Simulation summary

We ran LDA on FePt4Zn [P4/mmm, #123] and found that its elastic tensor component C13 is 207.0 GPa, its elastic tensor component C33 is 334.6 GPa, its elastic tensor component C44 is 104.2 GPa, its highest spin magnetic moment among all atomic sites is 2.816 μB, its magnetocrystalline anisotropy energy (MAE, easy axis positive) is 0.639 meV/atom and its K_u is 7.433 MJ/m³.

We ran PBEsol on Cd2AlIn3Se8 [R-3m, #166] and found that its elastic tensor component C13 is 39.17 GPa, its elastic tensor component C33 is 103.8 GPa, its elastic tensor component C44 is 16.47 GPa, its VRH Poisson's ratio is 0.356, its polycrystalline longitudinal sound velocity is 3.900 km s⁻¹ and its transverse sound velocity v_t of the polycrystalline aggregate is 1.843 km s⁻¹.